{"formula": "BaReF6", "sg": "R-3", "xc": "r2SCAN+rVV10", "net magnetic moment [μB per atom]": 0.38}
{"formula": "YPd7", "sg": "Fm-3m", "xc": "PBEsol", "bulk modulus [GPa]": 171}
{"formula": "NbReMo2Se8", "sg": "Pmm2", "case": "(010)-plane biaxial strain: +3%", "xc": "LDA", "density of states within about 0.4 eV of the Fermi level [states/eV per atom]": 0.438}
{"formula": "B5N3As2", "sg": "Imm2", "xc": "PBEsol+SOC", "volume [Å³ per atom]": 8.5}
{"formula": "D1a MoNi4", "xc": "AM05", "density of states within about 0.2 eV of the Fermi level [states/eV per atom]": 1.040}
{"formula": "Ir2NiCoAl4", "sg": "Cmmm", "xc": "AM05", "density of states within about 0.2 eV of the Fermi level [states/eV per atom]": 0.420}
{"formula": "BaAl2SnO6", "sg": "P-3m1", "xc": "rVV10", "lowest optical phonon at the zone centre (negative if imaginary) [cm⁻¹]": 73.57}
{"formula": "Ba4Ge3O10", "sg": "I4/mmm", "case": "+1.5% uniaxial strain along [110]", "xc": "PBEsol", "calculated smallest direct gap [eV]": 0.728}
{"formula": "LaRuIrB2", "sg": "I-4m2", "xc": "HSE06", "formation energy [eV per atom]": -0.75}
{"formula": "Zr2Au3Ag", "sg": "P4mm", "xc": "PBEsol", "remark": "without LO-TO splitting", "highest zone-center phonon frequency [cm⁻¹]": 205}
{"formula": "Ba3In2O6", "sg": "I4/mmm", "xc": "M08-SO", "calculated smallest direct gap [eV]": 5.066}
{"formula": "Mg4CuGa", "sg": "I422", "xc": "r2SCAN", "resistivity at 300 K [μΩ cm]": 9.4}